B3LYP-D4/C-PCM predicts that the first transition state in the aqueous oxidation of the Si-H bond of SiH(SiH3)2-H (a cluster model of silicon) by HO2⁻ (6 further explicit waters, etchant at 1 mol/L, multistep oxidation; at this point: Si-O forms) has a Si–H(leaving group) distance of 1.489 Å, an imaginary frequency magnitude of 56 cm⁻¹, a silicon–oxygen separation along the forming bond of 2.310 Å and a ∠(incoming group···central atom–leaving group) of 76 deg. ωB97X-D3(BJ) gives the transition state of the gas-phase abstraction SiH3N(CH3)2 + CF3 → SiH2N(CH3)2 + CHF3 (doublet path) a Si-H distance (breaking bond) of 1.61 Å, an order of the breaking silicon-hydrogen bond from Mayer analysis of 0.67, an interatomic distance R(C-H) of the incipient bond of 1.63 Å and a Mayer bond order between the bond-forming C and H atoms of 0.30. ωB97X-D3(BJ) predicts that the transition state of the gas-phase protolysis SiH3N(CH3)2 + CH3CH(CH3)OH → SiH2(N(CH3)2)(OCH(CH3)2) + H2 (singlet reaction channel) has a Si-H distance (breaking bond) of 1.78 Å, an order of the breaking silicon-hydrogen bond from Mayer analysis of 0.52, a H-O distance (breaking bond) of 1.13 Å, an order of the breaking hydrogen-oxygen bond from Mayer analysis of 0.52, an interatomic distance R(Si-O) of the incipient bond of 1.85 Å and a Mayer bond order between the bond-forming Si and O atoms of 0.64. B3LYP-D4/C-PCM gives the first intermediate in the aqueous cleavage of the Si-H bond of Si-H at a corner of a ten-atom cage cut from silicon and capped with H, as on a (111) face (a cluster model of silicon) by OH⁻ with N(CH3)4⁺ (3 further explicit waters, etchant at 1 mol/L, its parts already together, associative path; at this point: adduct) a Si–H(leaving group) distance of 1.489 Å, a new-bond length d(Si–O) of 1.782 Å and a ∠(new ligand–central atom–leaving group) of 98 deg. B3LYP-D4/C-PCM predicts that the third transition state in the aqueous cleavage of the Si-H bond of SiH(GeH3)(OH)-H (a cluster model of SiGe) by F⁻ (3 further explicit waters, etchant at 1 mol/L, associative path; at this point: 2 H transfers) has a Si–H(leaving group) distance of 4.690 Å and an imaginary frequency magnitude of 1207 cm⁻¹. ωB97X-D3(BJ) gives an intermediate minimum on the potential energy surface for the gas-phase oxidative addition RhCl(PF₃) + SiHCl₃ → RhH(SiCl₃)Cl(PF₃) (triplet state, old and new bonds both present) a Si–H distance (bond broken in the reaction) of 1.57 Å, a Mayer bond order of the Si–H bond broken in the reaction of 0.64, a d(Rh–Si) for the bond formed by the reaction of 2.42 Å, a Rh-Si Mayer bond order (bond formed by the reaction) of 0.57, a d(Rh–H) for the bond formed by the reaction of 1.78 Å and a Rh-H Mayer bond order (bond formed by the reaction) of 0.33. B3LYP-D4/C-PCM gives the first intermediate in the aqueous cleavage of the Si-H bond of SiH(NH2)2-H (a cluster model of hydrogen-rich nitride or polysilazane) by HF2⁻ (3 further explicit waters, etchant at 1 mol/L, associative path; at this point: adduct) a Si–H(leaving group) distance of 1.486 Å, a new-bond length d(Si–F) of 1.731 Å and a ∠(new ligand–central atom–leaving group) of 92 deg. ωB97X-D3(BJ) predicts that the gas-phase reaction of Rh(CH₂CHCH₂)(CO)₂ with SiH₄ giving the oxidative-addition product RhH(CH₂CHCH₂)(SiH₃)(CO)₂ has a separation in the product of the silicon and hydrogen atoms whose bond was cleaved of 2.33 Å, a Mayer bond order of the broken Si-H bond in the product of 0.12, a length of the newly formed Rh–Si bond in the product of 2.34 Å, a Mayer bond order of the product's new rhodium–silicon bond of 0.83, a length of the newly formed Rh–H bond in the product of 1.58 Å and a Mayer bond order of the product's new rhodium–hydrogen bond of 0.77. ωB97X-D3(BJ) gives the gas-phase reaction of SiH₃N(CH₃)₂ with H₂O₂ giving SiH₂(N(CH₃)₂)(OOH) and H₂ a length of the reacting Si–H bond in the first reactant of 1.49 Å, a Mayer bond order of the reacting Si-H bond in the first reactant of 0.95, a Hirshfeld partial charge on the Si atom of the first reactant of 0.34 e, a second reactant's reacting H–O bond length of 0.97 Å and a H-O Mayer BO (reacting bond, reactant 2) of 0.98. ωB97X-D3(BJ) predicts that the reactant-side complex (gas-phase oxidative addition, NiCl₂ + SiHCl₃ → NiH(SiCl₃)Cl₂) (2S+1 = 3) has a Si–H distance (bond broken in the reaction) of 1.46 Å, a Mayer bond order of the Si–H bond broken in the reaction of 0.95, a d(Ni–Si) for the bond formed by the reaction of 3.59 Å, a Ni-Si Mayer bond order (bond formed by the reaction) of 0.00, a d(Ni–H) for the bond formed by the reaction of 3.81 Å and a Ni-H Mayer bond order (bond formed by the reaction) of 0.00. B3LYP-D4/C-PCM predicts that the second transition state in the aqueous cleavage of the Si-H bond of Si(SiH3)3-H (a cluster model of silicon) by HF2⁻ (2 further explicit waters, etchant at 1 mol/L, associative path; at this point: Si-H breaks and H transfer) has a Si–H(leaving group) distance of 1.631 Å and an imaginary frequency magnitude of 202 cm⁻¹. B3LYP-D4/C-PCM gives the first transition state in the aqueous oxidation of the Si-H bond of SiH-H on an edge of a ten-atom cage cut from silicon and capped with H, as on a (100) face (a cluster model of silicon) by ClO⁻ (3 further explicit waters, etchant at 1 mol/L, multistep oxidation; at this point: Si-O forms) a Si–H(leaving group) distance of 1.486 Å, an imaginary frequency magnitude of 91 cm⁻¹, a silicon–oxygen separation along the forming bond of 2.277 Å and a ∠(incoming group···central atom–leaving group) of 82 deg.